DFT results

Compound  Space group  Functional  Result
ZnMg2Ca  Cmcm  DFT (r2SCAN)  interband ε2 (3 eV) 3.5; interband ε2 (5 eV) 2.9
Zn2Au2Ag  C2/m  DFT (r2SCAN)  interband ε2 (3 eV) 6.5; interband ε2 (5 eV) 4.1
Y4C  P-3m1  DFT (r2SCAN)  interband ε2 (0.5 eV) 26; interband ε2 (0.75 eV) 22; interband ε2 (1 eV) 14; interband ε2 (1.25 eV) 13; interband ε2 (1.5 eV) 13; interband ε2 (2 eV) 15
Al3PtCo2Zr3  P-62m  DFT (r2SCAN)  interband ε2 (0.5 eV) 38; interband ε2 (0.75 eV) 16; interband ε2 (1 eV) 22; interband ε2 (1.25 eV) 27; interband ε2 (1.5 eV) 31; interband ε2 (2 eV) 30
InAu2Sb  P-6m2  DFT (r2SCAN)  interband ε2 (0.5 eV) 49; interband ε2 (0.75 eV) 50; interband ε2 (1 eV) 33; interband ε2 (1.25 eV) 33; interband ε2 (1.5 eV) 35; interband ε2 (2 eV) 32
Ga2Zn4Sr  Cmmm  DFT (r2SCAN)  interband ε2 (0.5 eV) 51; interband ε2 (0.75 eV) 38; interband ε2 (1 eV) 27; interband ε2 (1.25 eV) 22; interband ε2 (1.5 eV) 19; interband ε2 (2 eV) 25
ordered Zr0.5Ti0.5Zn  P4/mmm  DFT (r2SCAN)  interband ε2 (0.5 eV) 49; interband ε2 (0.75 eV) 44; interband ε2 (1 eV) 34; interband ε2 (1.25 eV) 29; interband ε2 (1.5 eV) 32; interband ε2 (2 eV) 22
Al6PdLa  P4/mmm  DFT (r2SCAN)  interband ε2 (3 eV) 20; interband ε2 (5 eV) 6.0